First-principles data

Calculations on the etch step (*O)3Si(CH3) + H2O(g) → (*O)3Si(OH) + CH4(g) (H2O replacing CH3) on amorphous SiO2 with a surface Si-CH3 density of 4.1 nm⁻² (at the silicon atom originally bound to oxygen at 1.62, 1.64 and 1.67 Å and to carbon at 1.85 Å, with the 1.85 Å bond being cleaved, 1.45 nm² slab model) with HSE06-D3(BJ)//r2SCAN+rVV10 (remark: not checked against measurements; may include the release of crowding strain; one patch of a glass that a learned potential made; one site of one small amorphous model) yield a net energy change from isolated reactants to isolated products of -1.13 eV, a reaction energy before product desorption (relative to isolated reactants) of -1.37 eV and a desorption energy E_des of the volatile product of 0.24 eV.